Computed values

Q: What does DFT-PBEsol give for the Ca$_{3}$NiIn$_{3}$Ge$_{2}$ (10$\bar{1}$0) surface (P$\bar{6}$2m) (film 18.9 angstroms in thickness)?
A: The computed band-gap energy is 0.0 eV.

Task: estimate the DFT-HSE06 result for the CdIn$_{4}$P$_{4}$Se (11$\bar{2}$0) surface (R3m) (film 6.3 angstroms in thickness).
Answer: computed band-gap energy 1.4 eV

Task: estimate the HISS result for the ScRh$_{6}$Ga$_{5}$ (010) surface (Cmmm) (film 12.8 angstroms in thickness).
Answer: computed band-gap energy 0.0 eV

Task: estimate the DFT-HSE06 result for the (100) surface of SrMnNiGe2 (I-4m2) (8.3 Å film).
Answer: computed band-gap energy 0.0 eV

Task: estimate the DFT-PBEsol result for the Rb$_{2}$AgTaS$_{4}$ (010) surface (Fddd) (film 6.8 angstroms in thickness).
Answer: computed band-gap energy 2.4 eV

Q: What does DFT-PBEsol give for PdPt6 (C2/m)?
A: The computed band-gap energy is 0.0 eV.

Q: What does DFT-HSE06 give for ZrBi (P4/nmm)?
A: The computed band-gap energy is 0.0 eV.

In the lab, HgO (Pnma) shows a band gap of 2.19 eV (photoconductivity).
Task: estimate the HSE06+D3(BJ) result for montroydite (HgO) (Pnma).
Answer: computed band-gap energy 2.2 eV

Measurements on bulk ZnSe (F-43m) find a band gap of 2.58 eV (298 K, direct).
Q: What does DFT-HSE06 give for the (11-20) surface of ZnSe (R3m) (8.0 Å film)?
A: The computed band-gap energy is 3.1 eV.

Task: estimate the DFT-HSE06 result for SrMg$_{2}$Au$_{4}$Al (R$\bar{3}$m).
Answer: computed band-gap energy 0.0 eV

Q: What does DFT-HSE06 give for Ba4SeTe3 (Cmmm)?
A: The computed band-gap energy is 2.4 eV.

Task: estimate the DFT-HSE06 result for the (100) surface of RbK2H2F (I4/mmm) (7.9 Å film).
Answer: computed band-gap energy 3.2 eV

Q: What does HSE12 give for the hexagonal ZrO (10$\bar{1}$1) surface (film 5.2 angstroms in thickness)?
A: The computed band-gap energy is 0.0 eV.

Q: What does DFT-r2SCAN give for the La$_{2}$HfZrPt$_{2}$ (001) surface (Ibam) (film 7.0 angstroms in thickness)?
A: The computed band-gap energy is 0.0 eV.

Q: What does HSE12s give for MgHgZnS$_{3}$ (Imm2)?
A: The computed band-gap energy is 2.4 eV.

Task: estimate the DFT-HSE06 result for V$_{4}$W$_{3}$ (I4/mmm).
Answer: computed band-gap energy 0.0 eV

Task: estimate the DFT-HSE06 result for the CaAg$_{2}$SnS$_{4}$ (100) surface (I$\bar{4}$2m) (film 12.2 angstroms in thickness).
Answer: computed band-gap energy 2.4 eV

Q: What does r2SCAN+SOC give for the (100) surface of NbWMo4 (Cmm2) (9.5 Å film)?
A: The computed band-gap energy is 0.0 eV.

Task: estimate the DFT-HSE06 result for the Cs$_{2}$PbCl$_{2}$Br$_{2}$ (100) surface (I4/mmm) (film 11.2 angstroms in thickness).
Answer: computed band-gap energy 3.9 eV

Task: estimate the PBEsol+DMFT result for Nb$_{3}$Ge$_{2}$ (P4/mbm).
Answer: computed band-gap energy 0.0 eV

Task: estimate the WC result for the CdSn$_{3}$Se$_{4}$ (10$\bar{1}$0) surface (R$\bar{3}$m) (film 6.0 angstroms in thickness) (remark: doubtful: the gap is so narrow that the bands may be crossed or inverted).
Answer: computed band-gap energy 0.1 eV

Task: estimate the DFT-HSE06 result for TaNb$_{5}$Se$_{24}$I$_{2}$ (Cccm) (remark: doubtful: the cell's symmetry or starting geometry may have kept it from a lower structure).
Answer: computed band-gap energy 0.6 eV

Task: estimate the DFT-r2SCAN result for Ba$_{2}$La$_{6}$Te$_{3}$S$_{5}$ (Imm2).
Answer: computed band-gap energy 0.0 eV

Task: estimate the PBEsol+DMFT result for TcPdO$_{4}$ (P2$_{1}$/c).
Answer: computed band-gap energy 0.0 eV

Task: estimate the DFT-HSE06 result for the Ca$_{3}$Pd$_{2}$Sn$_{3}$ (010) surface (C2/m) (film 9.2 angstroms in thickness).
Answer: computed band-gap energy 0.0 eV

Task: estimate the r2SCAN+SOC result for WRu$_{5}$Al$_{4}$ (P4/mmm).
Answer: computed band-gap energy 0.0 eV

Q: What does DFT (LDA) give for ZrNbO$_{4}$ (I4$_{1}$md)?
A: The computed band-gap energy is 0.0 eV.

Task: estimate the WC result for BaCaMo2O8 (I-4).
Answer: computed band-gap energy 3.7 eV

Q: What does HSE12s+SOC give for BaSrCaTcO$_{6}$ (I$\bar{4}$)?
A: The computed band-gap energy is 0.0 eV.

Q: What does HISS give for the Y$_{2}$IrIn (110) surface (P4/mmm) (film 7.3 angstroms in thickness)?
A: The computed band-gap energy is 0.0 eV.

Q: What does TM give for CaPt$_{4}$Ge$_{2}$ (P4$_{2}$/mnm)?
A: The computed band-gap energy is 0.0 eV.

Task: estimate the DFT-PBEsol result for the BaAuGa$_{2}$ (11$\bar{2}$0) surface (R$\bar{3}$m) (film 4.4 angstroms in thickness).
Answer: computed band-gap energy 0.0 eV